Computed values

DFT (r2SCAN) predicts that Zn₅TeSe₄ (space group No. 119) (temp. 600 K) has a median mean free path of heat-carrying phonons of 49 nm, a thermal-conductivity-weighted median phonon group velocity of 2.1 km s⁻¹ and a median phonon lifetime (heat-carrying modes) of 23 ps.
DFT (r2SCAN) gives TmBi₂O₄Br (space group No. 123) (temp. 600 K) a median mean free path of heat-carrying phonons of 14 nm, a thermal-conductivity-weighted median phonon group velocity of 2.1 km s⁻¹ and a median phonon lifetime (heat-carrying modes) of 6.6 ps.